Calculated properties

* monoclinic HfO2, complex of tungsten substituting for hafnium and an oxygen self-interstitial, charge +1, spin 1/2, about C1 symmetry, nucleus: Hf with 8 O at 2.02 to 2.48 Å, 2.17 Å from the atom with the most spin: r2SCAN on HSE06 geometries (remark: this charge is never the stable one; the isotropic part lacks core polarization) A_iso(¹⁷⁷Hf) -19.5 MHz, dipolar ¹⁷⁷Hf hyperfine coupling constant T (A∥ = a_iso + 2T) -0.66 MHz